Simulation summary

Compound & Symmetry & Case & Theory & Computed energy band gap [eV] \\
\hline
ZrRhNiCu & Pmmm & +1.5% uniaxial strain along [001] & rSCAN & 0.00 \\
TaTi2LaO8 & No. 119 & - & DFT-r2SCAN & 2.97 \\
Mo2O2IBr3 & No. 1 & - & DFT (LDA) & 0.00 \\
AlIr2ZrY & No. 119 & under uniaxial strain of -2.4% in the [001] direction & mBEEF & 0.00 \\